DFT results

We ran AM05 on La substituting for Nb in fergusonite YNbO4 [C2/c] (1 in 4) (remark: doubtful: it includes the strain energy of another functional's geometry) and found that its ΔE_sub is 3.59 eV.
We ran PBEsol on a lead-for-germanium substitution (Pb_Ge) in monoclinic Ag2GeSeTe2 [Cm] (1/6 substitution) and found that its ΔE_sub is 0.20 eV.